Computed values

[r2SCAN] Sr₆Mn₂TiGe₃O₁₈ [P4mm]: volume = 11 Å³ per atom
[r2SCAN+rVV10] Co₂Ni₅Ga₄Sb₄ [C2/m]: energy of formation = -0.2 eV per atom
[r2SCAN] Hf₃GeO₈ [I4̄2m]: density = 9.43 g/cm³, energy above competing phases = 12 meV/atom, cohesive energy = 7.11 eV/atom
[r2SCAN+U] PbCu₂O₄ [I4₁/a], (101) facet: surface energy = 1.0 J/m²